[r2SCAN + SOC] trigonal SrTiIrO6 (space group P312, trigonal): Ir orbital magnetic moment (spin quantization axis along [−0.14 0 1]) = -0.028 μB, O orbital magnetic moment (spin quantization axis along [−0.14 0 1]) = 0.014 μB, Ir orbital magnetic moment (spin quantization axis along [1 0 0.13]) = -0.018 μB, O orbital magnetic moment (spin quantization axis along [1 0 0.13]) = 0.011 μB
[r2SCAN + SOC] tetragonal Hf3Fe2Ag (space group P4/mmm, tetragonal): orbital magnetic moment of iron with spins along the a axis = 0.028 μB